{"compound": "V_O + F near the interface of a-Al₂O₃ on a-InGaZnO₄", "system": "0.2 angstroms inside the InGaZnO₄ (amorphous) from interface 1", "method": "HSE06", "remark": "one site in one model; a lower structure may be missing; not checked against measurements", "E_reaction (passivation, F₂ reservoir) at E_F = E_midgap of amorphous InGaZnO₄, negative for exothermic [eV]": -3.15, "ΔE of the reaction defect + HF → passivated defect + 1/2 H₂ at E_F = midgap of amorphous InGaZnO₄ (ΔE < 0 exothermic) [eV]": -0.24}